Simulation summary

Sr2Pt3In4 (P-62m)
functional: DFT (r2SCAN)
per-atom electron population of the occupied Pt(5d) states: 9.2
barycentre of the filled part of the Pt 5d band referenced to the Fermi energy: -3.10 eV
per-atom electron population of the occupied In(5s) states: 1.3
barycentre of the filled part of the In 5s band referenced to the Fermi energy: -5.71 eV
per-atom electron population of the occupied In(5p) states: 2.2
barycentre of the filled part of the In 5p band referenced to the Fermi energy: -3.00 eV

Y2NiPt3Ga4 (P-4m2, No. 115)
functional: DFT (r2SCAN)
per-atom electron population of the occupied Y(4d) states: 1.9
barycentre of the filled part of the Y 4d band referenced to the Fermi energy: -2.78 eV
per-atom electron population of the occupied Ni(3d) states: 8.8
barycentre of the filled part of the Ni 3d band referenced to the Fermi energy: -1.91 eV
per-atom electron population of the occupied Pt(5d) states: 9.0
barycentre of the filled part of the Pt 5d band referenced to the Fermi energy: -3.85 eV